DFT results

| crystal | symmetry | system | method | remark | result |
|---|---|---|---|---|---|
| the gas-phase dissociative ionization e⁻ + Hacac → CH3C(O)CHC(CH2)OH + H⁺ + 2 e⁻ | - | parent molecule: acetylacetone (enol) | B2GP-PLYP-D3(BJ)//ωB97X-D3(BJ) | this method's mean absolute error is over its lab check's limit | thermodynamic threshold (T = 0 K) 17.44 eV |
| rhombohedral indium gallium zinc oxide | R3m, #160 | Au atom occupying a Ga lattice site, BTE-RTA at 300 K, ordered configuration, neutral defect density 1 × 10^20 cm^-3 | HSE06 (partly with r2SCAN force constants) + T-matrix and Boltzmann transport | the same calculation in r2SCAN missed its lab check; the real, disordered material conducts heat much less well | frequency below which phonons carry 50% of the heat 1.3 THz; phonon MFP at 50% thermal conductivity accumulation 210 nm |